DFT results

YAl3N4 (Cm), palladium incorporated on the aluminum sublattice, ordered alloy, Wyckoff position 2a, coordinated by 4 N at an average distance of 1.95 Å by DD-RSH-CAM -> shortest Pd–N separation, defect charge -1 2.11 angstrom, distance of the Pd atom from the lattice site, charge -1 0.08 angstrom, shortest Pd–N separation, defect charge -2 2.18 angstrom, distance of the Pd atom from the lattice site, charge -2 0.47 angstrom, shortest Pd–N separation, defect charge -3 2.13 angstrom, distance of the Pd atom from the lattice site, charge -3 0.82 angstrom